Crystal; Case; Method; Remark; Result
Ta-terminated (0001) face of θ-TaN; ordered monolayer of the amine C6H7N (R-NH2 → RNH2*, R = phenyl); rev-vdW-DF2; "not checked against measurements; the uncoated surface has a lower, rebuilt form; a small difference, which magnifies errors; at one density or more, a ring has leant over, and binds through its carbons"; "energy change per molecule added on taking the packing density from 3.36 to 3.84 per nm² (negative if energy is released) 2.4 eV; energy change per molecule added on taking the packing density from 3.84 to 4.48 per nm² (negative if energy is released) -1.7 eV"
clean Co(0001); ordered monolayer of the thiol C11H22S (R-SH → RS* + ½ H2, R = undec-10-enyl); BEEF-vdW on rev-vdW-DF2 geometries; "not checked against measurements; a small difference, which magnifies errors"; "energy change per molecule added on taking the packing density from 3.81 to 4.76 per nm² (negative if energy is released) -1.6 eV; energy change per molecule added on taking the packing density from 4.76 to 5.44 per nm² (negative if energy is released) -2.0 eV"
uncoated rutile-phase TiO2(110); ordered monolayer of the carboxylic acid C7H6O2 (R-COOH → RCOO* + H*, R = phenyl, H* on a surface anion); rev-vdW-DF2; "not checked against measurements; sensitive to the slab's thickness; a small difference, which magnifies errors; at one density or more, not every molecule is bonded to the surface; at one density or more, protons moved, so the layer isn't quite the equation's product"; energy change per molecule added on taking the packing density from 3.49 to 5.23 per nm² (negative if energy is released) -1.2 eV
clean Rh(111); ordered monolayer of the carboxylic acid C7H6O2 (R-COOH → RCOO* + ½ H2, R = phenyl); optB88-vdW on rev-vdW-DF2 geometries; "not checked against measurements; a small difference, which magnifies errors"; "energy change per molecule added on taking the packing density from 3.22 to 4.02 per nm² (negative if energy is released) -2.0 eV; energy change per molecule added on taking the packing density from 4.02 to 4.60 per nm² (negative if energy is released) -1.3 eV"
clean Au(111); ordered monolayer of the carboxylic acid C8H8O2 (R-COOH → RCOO* + ½ H2, R = benzyl); BEEF-vdW on rev-vdW-DF2 geometries; "not checked against measurements; without the herringbone reconstruction; a small difference, which magnifies errors"; "energy change per molecule added on taking the packing density from 3.43 to 3.92 per nm² (negative if energy is released) 1.9 eV; energy change per molecule added on taking the packing density from 3.92 to 4.58 per nm² (negative if energy is released) 0.0 eV"
clean RuAl(110); ordered monolayer of the carboxylic acid C9H18O2 (R-COOH → RCOO* + ½ H2, R = octyl); rev-vdW-DF2; "not checked against measurements; r2SCAN+rVV10's magnetism here may be an artefact; a small difference, which magnifies errors"; "energy change per molecule added on taking the packing density from 3.19 to 3.99 per nm² (negative if energy is released) -2.4 eV; energy change per molecule added on taking the packing density from 3.99 to 5.32 per nm² (negative if energy is released) -2.0 eV"
clean AlN(10-10); ordered monolayer of the amine C18H39N (R-NH2 → RNH2*, R = octadecyl); r2SCAN+rVV10 on rev-vdW-DF2 geometries; "not checked against measurements; a small difference, which magnifies errors; at one density or more, protons moved, so the layer isn't quite the equation's product"; "energy change per molecule added on taking the packing density from 2.59 to 3.24 per nm² (negative if energy is released) -3.9 eV; energy change per molecule added on taking the packing density from 3.24 to 4.32 per nm² (negative if energy is released) -4.1 eV"
bare w-ZnO(10-10); ordered monolayer of the thiol C6H6S (R-SH → RS* + H*, R = phenyl, H* on a surface anion); optB88-vdW on rev-vdW-DF2 geometries; "not checked against measurements; a small difference, which magnifies errors"; "energy change per molecule added on taking the packing density from 2.39 to 2.98 per nm² (negative if energy is released) -2.3 eV; energy change per molecule added on taking the packing density from 2.98 to 3.98 per nm² (negative if energy is released) -1.9 eV"
uncoated rutile-phase SnO2(110); ordered monolayer of the thiol C10H5F17S (R-SH → RS* + H*, R = 1H,1H,2H,2H-perfluorodecyl, H* on a surface anion); rev-vdW-DF2; "not checked against measurements; sensitive to the slab's thickness; a small difference, which magnifies errors"; "energy change per molecule added on taking the packing density from 1.86 to 2.33 per nm² (negative if energy is released) -2.2 eV; energy change per molecule added on taking the packing density from 2.33 to 3.11 per nm² (negative if energy is released) -2.1 eV"
clean Pt(111); ordered monolayer of the phosphonic acid C6H6F9O3P (R-PO(OH)2 → RPO3H* + ½ H2, R = 1H,1H,2H,2H-perfluorohexyl); BEEF-vdW on rev-vdW-DF2 geometries; "not checked against measurements; a small difference, which magnifies errors"; "energy change per molecule added on taking the packing density from 2.50 to 3.00 per nm² (negative if energy is released) -0.9 eV; energy change per molecule added on taking the packing density from 3.00 to 3.75 per nm² (negative if energy is released) -0.9 eV"
bare (-111) surface of the monoclinic polymorph of HfO2; ordered monolayer of the phosphonic acid C7H9O3P (R-PO(OH)2 → RPO3H* + H*, R = benzyl, H* on a surface anion); optB88-vdW on rev-vdW-DF2 geometries; "not checked against measurements; a small difference, which magnifies errors; at one density or more, a proton has passed between the heads, so the equation gives their average form; at one density or more, protons moved, so the layer isn't quite the equation's product"; energy change per molecule added on taking the packing density from 2.29 to 4.58 per nm² (negative if energy is released) -2.1 eV
clean Al(111); ordered monolayer of the alcohol C8H18O (R-OH → RO* + ½ H2, R = octyl); BEEF-vdW on rev-vdW-DF2 geometries; "not checked against measurements; a thicker slab binds a little more weakly; a small difference, which magnifies errors"; "energy change per molecule added on taking the packing density from 3.63 to 4.15 per nm² (negative if energy is released) -0.1 eV; energy change per molecule added on taking the packing density from 4.15 to 4.84 per nm² (negative if energy is released) -1.0 eV"
bare tetragonal SrTiO3(001), SrO-ended; ordered monolayer of the phosphonic acid C10H6F17O3P (R-PO(OH)2 → RPO3H* + H*, R = 1H,1H,2H,2H-perfluorodecyl, H* on a surface anion); rev-vdW-DF2; "not checked against measurements; a small difference, which magnifies errors; at one density or more, protons moved, so the layer isn't quite the equation's product; at one density or more, includes a rearrangement of the surface"; "energy change per molecule added on taking the packing density from 1.65 to 2.20 per nm² (negative if energy is released) -4.2 eV; energy change per molecule added on taking the packing density from 2.20 to 3.30 per nm² (negative if energy is released) -2.9 eV"
bare Ta(110); ordered monolayer of the carboxylic acid C13H23F3O2 (R-COOH → RCOO* + ½ H2, R = 12,12,12-trifluorododecyl); optB88-vdW on rev-vdW-DF2 geometries; "not checked against measurements; a small difference, which magnifies errors; at one density or more, a carboxylate has bent over, and binds through its carbon too"; "energy change per molecule added on taking the packing density from 3.26 to 3.72 per nm² (negative if energy is released) -3.2 eV; energy change per molecule added on taking the packing density from 3.72 to 4.35 per nm² (negative if energy is released) -3.6 eV"
bare NiAl(110); ordered monolayer of the phosphonic acid C7H9O3P (R-PO(OH)2 → RPO3H* + ½ H2, R = benzyl); rev-vdW-DF2; "not checked against measurements; a small difference, which magnifies errors"; energy change per molecule added on taking the packing density from 3.46 to 4.33 per nm² (negative if energy is released) -2.4 eV
clean Ir(111); ordered monolayer of the carboxylic acid C3H6O2 (R-COOH → RCOO* + ½ H2, R = ethyl); rev-vdW-DF2; "not checked against measurements; a thicker slab probably binds a little more strongly; a small difference, which magnifies errors"; "energy change per molecule added on taking the packing density from 3.93 to 4.49 per nm² (negative if energy is released) -1.6 eV; energy change per molecule added on taking the packing density from 4.49 to 5.24 per nm² (negative if energy is released) -0.7 eV"
clean MgO(100); ordered monolayer of the alcohol C12H26O (R-OH → RO* + H*, R = dodecyl, H* on a surface anion); BEEF-vdW on rev-vdW-DF2 geometries; "not checked against measurements; a small difference, which magnifies errors; at one density or more, protons moved, so the layer isn't quite the equation's product"; "energy change per molecule added on taking the packing density from 3.25 to 3.79 per nm² (negative if energy is released) -1.3 eV; energy change per molecule added on taking the packing density from 3.79 to 4.55 per nm² (negative if energy is released) -1.6 eV"
clean β-Ga2O3 (010) surface; ordered monolayer of the thiol C18H38S (R-SH → RS* + H*, R = octadecyl, H* on a surface anion); optB88-vdW on rev-vdW-DF2 geometries; "not checked against measurements; the uncoated surface has a lower, rebuilt form; a small difference, which magnifies errors; at one density or more, includes a rearrangement of the surface"; energy change per molecule added on taking the packing density from 1.46 to 2.91 per nm² (negative if energy is released) -3.9 eV